{"compound": "bare Si(100) p(2×2) surface with tilted dimers", "system": "surface Si atom (bonded to 3 Si, and to Si of the adsorbate; 0.3 Å below the adsorbate-free surface's top heavy atom) beside reacted Si2Cl6 (split into Cl5Si2 (on Si) and Cl (on Si)), 0.85 nm⁻² coverage", "method": "r2SCAN ΔSCF on r2SCAN+rVV10 geometries", "remark": "its lab check passed, but had no case like this; other products may be lower", "Si 2p3/2 binding energy (referenced to the vacuum level of the adsorbate-free surface, calibrated to one measured line) [eV]": 104.53, "EB(Si 2p3/2) − EB(substrate Si 2p3/2) [eV]": 0.28, "Si 2p3/2 CLS in the initial-state approximation, relative to the substrate peak [eV]": 0.22, "final-state (screening) contribution to the Si 2p3/2 binding energy shift from the substrate line [eV]": 0.06}
{"compound": "dehydrated amorphous SiO₂ with strained, exposed Si sites and 1.4 free OH/nm²", "system": "surface Si atom (bonded to 3 O, and to C of the adsorbate; 1.3 Å below the adsorbate-free surface's top heavy atom) beside reacted CF2 (inserted into a surface Si-O bond), 0.69 nm⁻² coverage", "method": "r2SCAN ΔSCF on r2SCAN+rVV10 geometries", "remark": "its lab check passed, but had no case like this; one small patch, and a learned potential made the glass; the surface is metastable, as it has a lower form; other products may be lower", "Si 2p3/2 binding energy (referenced to the vacuum level of the adsorbate-free surface, calibrated to one measured line) [eV]": 108.81, "EB(Si 2p3/2) − EB(substrate Si 2p3/2) [eV]": 0.00, "Si 2p3/2 CLS in the initial-state approximation, relative to the substrate peak [eV]": 0.15, "final-state (screening) contribution to the Si 2p3/2 binding energy shift from the substrate line [eV]": -0.15}